Q: What does DFT (r2SCAN) give for Cu2B2SeS3 [C2]?
A: The rms vibrational amplitude of Se in the a direction at 298 K is 0.076 Å, the rms displacement of Se along the b axis at 298 K is 0.068 Å, the u_rms of Se along c at 298 K is 0.068 Å, the rms vibrational amplitude of S in the a direction at 298 K is 0.070 Å, the rms displacement of S along the b axis at 298 K is 0.069 Å and the u_rms of S along c at 298 K is 0.070 Å.

Task: estimate the DFT (r2SCAN) result for double perovskite Ca2InNbO6.
Answer: rms vibrational amplitude of Nb in the a direction at 298 K 0.059 Å, rms displacement of Nb along the b axis at 298 K 0.057 Å, u_rms of Nb along c at 298 K 0.058 Å, rms vibrational amplitude of O in the a direction at 298 K 0.083 Å, rms displacement of O along the b axis at 298 K 0.083 Å and u_rms of O along c at 298 K 0.086 Å

Q: What does DFT (r2SCAN) give for PtS [P42/m, no. 84]?
A: The u_rms of Pt along c at 298 K is 0.063 Å, the rms thermal displacement of Pt atoms normal to the c axis at 298 K is 0.065 Å, the u_rms of S along c at 298 K is 0.063 Å and the rms thermal displacement of S atoms normal to the c axis at 298 K is 0.066 Å.

Q: What does DFT (r2SCAN) give for SrY2O4 [Cmcm]?
A: The rms vibrational amplitude of Sr in the a direction at 298 K is 0.073 Å, the rms displacement of Sr along the b axis at 298 K is 0.078 Å, the u_rms of Sr along c at 298 K is 0.095 Å, the rms vibrational amplitude of Y in the a direction at 298 K is 0.067 Å, the rms displacement of Y along the b axis at 298 K is 0.064 Å and the u_rms of Y along c at 298 K is 0.069 Å.